an adlayer of atomic F on Si-terminated C49-TiSi2(021) (axes a < c < b) (1.36 nm² cell) was studied in rev-vdW-DF2 (remark: not checked against measurements; the surface itself rearranges; at best metastable in rev-vdW-DF2; may be far too high, as forms that rebuild the surface were set aside), where its adlayer formation energy per adsorbate at 22.1/nm², with gas-phase F₂ as the reference state equals -3.77 eV.

Within r2SCAN+rVV10//rev-vdW-DF2, an adlayer of TiCp on Al-terminated γ-TiAl(110) (1.37 nm² cell) (remark: not checked against measurements; the energy of spin polarization is rev-vdW-DF2's; the program warned about an electronic state; the slab's lower magnetic state isn't used) is found to have a mean reaction energy per adsorbate for forming the adlayer from Ti(s), CH₄(g) and H₂(g), at 1.5 nm⁻² of 4.33 eV.

NH₂ adlayer on the Mo(110) surface (supercell area of 1.12 nm²) was studied in r2SCAN+rVV10//rev-vdW-DF2, where its mean formation energy per adsorbate at 0.9 per nm², against NH₃(g) and H₂(g) equals -1.30 eV, its mean formation energy per adsorbate at 3.6 per nm², against NH₃(g) and H₂(g) equals -1.30 eV, its mean formation energy per adsorbate at 5.3 per nm², against NH₃(g) and H₂(g) equals -1.30 eV, its mean formation energy per adsorbate at 7.1 per nm², against NH₃(g) and H₂(g) equals -1.30 eV, its mean formation energy per adsorbate at 8.0 per nm², against NH₃(g) and H₂(g) equals -1.20 eV and its mean formation energy per adsorbate at 8.9 per nm², against NH₃(g) and H₂(g) equals -1.13 eV.

Within r2SCAN+rVV10//rev-vdW-DF2, the P* adlayer on NiSi(010) (Ni/Si termination, b < a < c) (supercell area of 1.16 nm²) (remark: not checked against measurements) is found to have a mean formation energy per adsorbate at 14.7 per nm², against PH₃(g) and H₂(g) of -0.59 eV.

Within optB88-vdW//rev-vdW-DF2, CN adsorbed on Si-terminated tetragonal MoSi₂(112) (supercell area of 1.24 nm²) (remark: not checked against measurements; the surface itself rearranges; at best metastable in rev-vdW-DF2; may be far too high, as forms that rebuild the surface were set aside) is found to have a ΔEf per adsorbate at θ = 14.5 nm⁻² (ref. CH₄(g), NH₃(g), H₂(g)) of 2.69 eV.

NH overlayer on CsCl-structured RuSi(110) with both Ru and Si exposed (supercell area of 0.97 nm²) was studied in r2SCAN+rVV10//rev-vdW-DF2 (remark: not checked against measurements), where its mean formation energy per adsorbate at 1.0 per nm², against NH₃(g) and H₂(g) equals -0.11 eV and its mean formation energy per adsorbate at 4.1 per nm², against NH₃(g) and H₂(g) equals -0.24 eV.

Within optB88-vdW//rev-vdW-DF2, O adlayer on the mixed Co/Si-terminated CoSi₂(110) surface (supercell area of 1.21 nm²) (remark: not checked against measurements; the surface itself rearranges; at best metastable in rev-vdW-DF2; the program warned about an electronic state; may be far too high, as forms that rebuild the surface were set aside) is found to have an adlayer formation energy per adsorbate at 19.8/nm², with gas-phase O₂ as the reference state of -3.33 eV.

Within r2SCAN+rVV10//rev-vdW-DF2, the CH₃C adlayer on the N-terminated ε-TaN(10-11) surface (supercell area of 1.12 nm²) (remark: not checked against measurements; the surface itself rearranges; at best metastable in rev-vdW-DF2; a forced packing, past saturation) is found to have a mean formation energy per adsorbate at 12.5 per nm², against CH₄(g) and H₂(g) of 3.07 eV.